Q: What does r2SCAN+rVV10 give for TlSn2Br5 (I4/mcm, #140)?
A: The E_f is -0.9 eV per atom.

Task: estimate the r2SCAN+U result for Cs2Co3F12 (C2/m, #12).
Answer: density 3.91 g/cc and energy relative to competing phases 20 meV per atom

Q: What does r²SCAN give for TiCuSn (P63mc)?
A: The E_f is -0.2 eV per atom.

Q: What does r2SCAN+D3 give for Zr2CuH2 (I4/mmm, #139)?
A: The atomic volume is 12 Å3/atom.